{"formula": "3C-SiC", "case": "magnesium atom occupying a silicon lattice site, defect charge -2, conc. 1E20 cm-3, temp. 300 K, relaxation-time approx., w/o free-carrier scattering", "xc": "r²SCAN + T-matrix and Boltzmann transport", "remark": "this method missed its lab check on dopants that give free carriers; the defect's scattering is probably a little low; may not be converged in the phonon mesh", "phonon frequency (below which 50% of the heat is carried) [THz]": 3.8, "phonon mean free path (below which 50% of the heat is carried) [nm]": 990}